Calculated properties

the MnNiAl₂ (103) surface (P4/mmm) was studied in r²SCAN, where its WF equals 4.41 eV.
the Ca₈Y (411) surface (I4/mmm) was studied in r²SCAN, where its WF equals 2.90 eV.
Within r²SCAN, the Y₃Ru (010) surface (Pnma) is found to have a WF of 2.72 eV.
The (110) surface of PtO (P42/mmc) was studied in r2SCAN+rVV10, where its WF equals 6.23 eV.
In the lab, NbB (Cmcm) shows a work function of 3.61 eV (298 K). Within r²SCAN, the CrB-type niobium monoboride (111) surface (Cmcm) is found to have a WF of 4.17 eV.
The (21-30) surface of Li2Pd (P6/mmm) was studied in r²SCAN, where its WF equals 3.16 eV.
Within r²SCAN, the NdCo₁₂B₆ (123̄2) surface (R3̄m) is found to have a WF of 4.21 eV.
the CuTi₄Se₈ (0001) surface (P3̄m1) was studied in PBEsol, where its WF equals 4.75 eV.